crystal & space group & case & functional & result \\
\hline
BaHgGe & P6$_{3}$/mmc & lattice parameters set to BaHgSn values & r2SCAN & average nearest-neighbour interatomic distance 3.153 angstrom; mean bond length between the Ge site and its 3 nearest neighbours 2.857 angstrom \\
Sr$_{3}$PbS$_{4}$ & P4/mmm & lattice parameters set to Sr$_{3}$CaS$_{4}$ values & PBEsol & average nearest-neighbour interatomic distance 2.939 angstrom; mean bond length between the Pb site and its 6 nearest neighbours 2.952 angstrom \\
NbTiMoSe$_{6}$ & P3m1 & lattice parameters set to NbTiMoS$_{6}$ values & rVV10 & average nearest-neighbour interatomic distance 2.550 angstrom; mean bond length between the Se site and its 3 nearest neighbours 2.551 angstrom \\
Hg$_{3}$CdS$_{2}$Se$_{2}$ & Cmm2 & lattice parameters set to Hg$_{3}$ZnS$_{2}$Se$_{2}$ values & r2SCAN & average nearest-neighbour interatomic distance 2.535 angstrom; mean bond length between the Cd site and its 4 nearest neighbours 2.552 angstrom \\
Ba$_{5}$Hf$_{4}$O$_{13}$ & I4/mmm & uniaxial strain ∥ [001]: +2%, transverse dimensions constant & r2SCAN & average nearest-neighbour interatomic distance 2.268 angstrom; shortest Hf–neighbor distance in the first coordination shell 2.081 angstrom; maximum distance from Hf to its first-shell neighbors 2.143 angstrom \\
SbSe & P$\bar{3}$m1 & lattice parameters set to SbTe values & rev-vdW-DF2 & average nearest-neighbour interatomic distance 2.928 angstrom; avg. 1NN shell distance (Se site) 2.980 angstrom \\
CsKRhF$_{6}$ & P3m1 & +1.5% shear, axes [0001] and [1$\bar{1}$00] & r2SCAN & average nearest-neighbour interatomic distance 2.153 angstrom; shortest Rh–neighbor distance in the first coordination shell 1.922 angstrom; maximum distance from Rh to its first-shell neighbors 1.933 angstrom \\
WPt4Ag3 & I4/mmm & on the lattice of WPt4Cu3 & r2SCAN & average nearest-neighbour interatomic distance 2.652 angstrom; mean bond length between the Ag site and its 12 nearest neighbours 2.720 angstrom \\
WIr$_{4}$ & I4/m & lattice parameters set to WAu$_{4}$ values & r2SCAN & average nearest-neighbour interatomic distance 2.812 angstrom; mean bond length between the Ir site and its 12 nearest neighbours 2.893 angstrom \\
GaAl6P7 & R3m & on the lattice of InAl6P7 & r2SCAN & average nearest-neighbour interatomic distance 2.395 angstrom; mean bond length between the Ga site and its 4 nearest neighbours 2.396 angstrom \\
tetragonal TiIr & - & +3.6% shear, axes [001] and [100] & r2SCAN & average nearest-neighbour interatomic distance 2.669 angstrom; shortest Ir–neighbor distance in the first coordination shell 2.669 angstrom; maximum distance from Ir to its first-shell neighbors 2.920 angstrom \\
Ba$_{2}$In$_{7}$Sn & P$\bar{4}$m2 & - & r2SCAN & average nearest-neighbour interatomic distance 3.096 angstrom; lattice parameter a 5.081 angstrom; c 11.87 angstrom; avg. 1NN shell distance (In site) 2.959 angstrom \\
Ag$_{2}$Te$_{2}$Se & C2/m & under biaxial strain of -4.5% in the (001) plane, other dimensions fixed & r2SCAN & average nearest-neighbour interatomic distance 2.692 angstrom; shortest Te–neighbor distance in the first coordination shell 2.652 angstrom; maximum distance from Te to its first-shell neighbors 2.798 angstrom \\
Ni2Se3 & R-3m & on the lattice of Pt2Se3 & r2SCAN+rVV10 & average nearest-neighbour interatomic distance 2.417 angstrom; mean bond length between the Ni site and its 6 nearest neighbours 2.442 angstrom \\
TiFe$_{4}$Ir & F$\bar{4}$3m & uniaxial strain ∥ [001]: +2.4%, transverse dimensions constant & PBEsol & average nearest-neighbour interatomic distance 2.457 angstrom; shortest Ir–neighbor distance in the first coordination shell 2.735 angstrom; maximum distance from Ir to its first-shell neighbors 2.872 angstrom \\
VSn4S10 & P-3m1 & on the lattice of VSn4Se10 & rVV10 & average nearest-neighbour interatomic distance 2.637 angstrom; mean bond length between the S site and its 3 nearest neighbours 2.637 angstrom \\
MnWCo$_{3}$ & Cc & lattice parameters set to TaWCo$_{3}$ values & PBEsol & average nearest-neighbour interatomic distance 2.400 angstrom; mean bond length between the Mn site and its 6 nearest neighbours 2.493 angstrom \\
PbMoO4 & I41/amd & on the lattice of BaMoO4 & HSE06 & average nearest-neighbour interatomic distance 1.925 angstrom; mean bond length between the Pb site and its 8 nearest neighbours 2.776 angstrom \\
In3AlP4 & R-3m & +3% uniaxial strain along [0001], other dimensions held & r2SCAN & average nearest-neighbour interatomic distance 2.694 angstrom; shortest P–neighbor distance in the first coordination shell 2.595 angstrom; maximum distance from P to its first-shell neighbors 2.794 angstrom \\
Mg$_{3}$Pb$_{5}$S$_{8}$ & R3m & lattice parameters set to Mg$_{3}$Cd$_{5}$S$_{8}$ values & r2SCAN & average nearest-neighbour interatomic distance 2.466 angstrom; mean bond length between the Pb site and its 4 nearest neighbours 2.660 angstrom \\
TaCu & Cmme & on the lattice of TaAu & r2SCAN & average nearest-neighbour interatomic distance 2.822 angstrom; mean bond length between the Cu site and its 12 nearest neighbours 2.887 angstrom \\
AlTeS & P2$_{1}$/c & +3% shear, axes [010] and [001] & r2SCAN & average nearest-neighbour interatomic distance 2.482 angstrom; shortest S–neighbor distance in the first coordination shell 2.410 angstrom; maximum distance from S to its first-shell neighbors 2.427 angstrom \\
Sb$_{4}$As$_{2}$TeS$_{3}$ & Cm & uniaxial strain ∥ [010]: +1.6%, transverse dimensions constant & HSE06+D3 & average nearest-neighbour interatomic distance 2.501 angstrom; shortest Sb–neighbor distance in the first coordination shell 2.412 angstrom; maximum distance from Sb to its first-shell neighbors 2.823 angstrom \\
Ti$_{3}$Sn$_{2}$N$_{5}$ & C2/m & under biaxial strain of -3% in the (010) plane, other dimensions fixed & r2SCAN & average nearest-neighbour interatomic distance 2.017 angstrom; shortest Sn–neighbor distance in the first coordination shell 2.085 angstrom; maximum distance from Sn to its first-shell neighbors 2.304 angstrom \\